{"compound": "Os", "space_group": "P63/mmc", "system": "Sb on Os's site", "method": "r2SCAN", "Bader charge on Sb [e]": 0.70, "atomic magnetic moment of antimony [Bohr magnetons]": 0, "V_rel [Å3]": 5.2, "d_min(Sb-Os) [Å]": 2.74}
{"compound": "orthorhombic Pca2_1 ZrO2 with La and Sc on 3.12% and 3.12% of the cation sites and compensating V_O on 1.56% of the O sites", "system": "zero external stress, random alloy modelled by one Zr30LaScO63 SQS", "method": "LDA", "remark": "not checked against measurements", "mean high-frequency relative permittivity": 5.46}
{"compound": "diplatinum silicide (Pt2Si)", "space_group": "I4/mmm, no. 139", "method": "PBEsol on rescaled r²SCAN geometries", "remark": "not checked against measurements", "bulk ballistic conductance per unit area along [110] at 300 K [×10¹⁵ S/m²]": 0.541}
{"compound": "amorphous In2O3", "system": "O atom (bonded to 3 In; to 4 In without the defect; 3.02 Å from the defect) at an O vacancy (charge 0; the missing O was bonded to 4 In; nearest metals In at 1.9 Å, In at 2.1 Å, In at 2.3 Å, In at 2.8 Å and In at 3.9 Å)", "method": "r2SCAN", "remark": "not checked against measurements; a learned potential made the glass; the structure isn't a minimum in HSE06; it may ionize in a larger cell; with the core hole its sign may differ", "O 1s BE shift (initial state only) vs. mean O BE of the defect-free film [eV]": 0.03, "defect-induced initial-state shift in the O 1s binding energy of the same atom [eV]": -0.26}
{"compound": "amorphous In-Zn-O with In:Zn = 1:3", "system": "Zn atom (bonded to 3 O; to 4 O without the defect; 2.30 Å from the defect) at an O vacancy (charge +2; the missing O was bonded to 1 In and 4 Zn; nearest metals Zn at 2.0 Å, Zn at 2.1 Å, Zn at 2.3 Å, In at 2.4 Å and Zn at 3.0 Å)", "method": "r2SCAN", "remark": "not checked against measurements; a learned potential made the glass; includes a lasting rearrangement of the glass; without the cell's charged background, about 0.2 eV higher per unit of positive charge; with the core hole its sign may differ", "Zn 1s BE shift (initial state only) vs. mean Zn BE of the defect-free film [eV]": 0.65, "defect-induced initial-state shift in the Zn 1s binding energy of the same atom [eV]": 0.56}
{"compound": "oxygen vacancy (V_O) in amorphous gallium zinc oxide with Ga:Zn = 1:5", "system": "average over samples", "method": "HISS + transition-state theory with r²SCAN prefactors", "remark": "a learned potential made the glass; not checked against measurements", "defect diffusivity at 100 °C in charge state +2, as log10(D in cm²/s)": -23.5}
{"compound": "amorphous In-Ga-O with In:Ga = 1:5", "system": "O atom (bonded to 2 In and 1 Ga; 2.58 Å from the defect) at an O vacancy (charge 0; the missing O was bonded to 3 Ga; nearest metals Ga at 1.5 Å, Ga at 1.8 Å, Ga at 2.4 Å, Ga at 2.9 Å and In at 3.6 Å)", "method": "r2SCAN", "remark": "such values missed their lab check; a learned potential made the glass", "¹⁷O C_Q [MHz]": 4.10, "EFG asymmetry parameter η": 0.78}
{"compound": "gaseous Cu(hfac)2", "system": "name: bis(hexafluoroacetylacetonato)copper", "method": "binary-encounter-Bethe (BEB) theory on Hartree-Fock orbitals with an ωB97M-V threshold", "remark": "not checked against measurements", "total cross section for ionization by electron impact at 10 eV [Å²]": 0.000900, "total cross section for ionization by electron impact at 12 eV [Å²]": 0.318, "total cross section for ionization by electron impact at 15 eV [Å²]": 1.07, "total cross section for ionization by electron impact at 20 eV [Å²]": 3.58, "total cross section for ionization by electron impact at 30 eV [Å²]": 12.3, "total cross section for ionization by electron impact at 50 eV [Å²]": 23.5}
{"compound": "one extra Ni atom in phosphosilicate glass whose P:Si atomic ratio is 1:8", "system": "energetically preferred site of each cell, arithmetic mean over cells", "method": "HSE06 on r²SCAN geometries", "remark": "not checked against measurements; the glass is a bond-switching model", "(2+/+) charge transition level above the VBM [eV]": 2.28, "(+/0) charge transition level above the VBM [eV]": 4.65, "(0/-) charge transition level above the VBM [eV]": 4.75}
{"compound": "the aqueous cleavage of the Ge-Ge bond of GeH-Ge at a corner of a ten-atom cage cut from germanium and capped with H, as on a (111) face (a cluster model of germanium) by HF2⁻", "system": "3 further explicit waters, etchant at 1 mol/L, direct path with no adduct", "method": "ωB97M-V/C-PCM//B3LYP-D4", "remark": "this method missed its lab check; the change with temperature is unreliable; rough, as its top isn't a saddle; ωB97M-V's barriers for Ge and SiGe are far above those from measured etch rates", "log10 of the pseudo-first-order Eyring rate constant per bond in s⁻¹ at 80 °C and 1 mol/L etchant": -10.9}
{"compound": "aluminum nitride (AlN)", "system": "Cd_Al, charge +1, spin 1, about C1 symmetry, nucleus: Al with 4 N at 1.87 to 1.91 Å, 1.91 Å from the atom with the most spin", "method": "HSE06", "²⁷Al nuclear quadrupole coupling constant (NQCC) [MHz]": 5.33, "EFG asymmetry parameter η": 0.21, "integrated spin magnetization in the atom's Voronoi volume [electrons]": -0.003, "N_s↑ − N_s↓ in the atom's PAW sphere [electrons]": -0.003, "p contribution to the site's PAW-sphere spin magnetisation [electrons]": -0.004, "d-projected spin magnetization within the atom's PAW sphere [electrons]": 0.003}
{"compound": "oxygen diffusion from below toward the Rh(111) surface", "system": "O_sub → O_ads between lowest-energy sites, starting depth ≤ 2.15 Å, weakest-bound of 8 adatoms per cell (14.2 nm⁻²), the rest coadsorbed", "method": "rev-vdW-DF2", "remark": "not checked against measurements; the saddle leads to a state with a displaced host atom", "overall energy barrier without zero-point correction [eV]": 1.13, "ZPE correction to the activation energy [eV]": -0.08, "prefactor of the rate constant at 300 °C [s⁻¹]": 1.8e+13}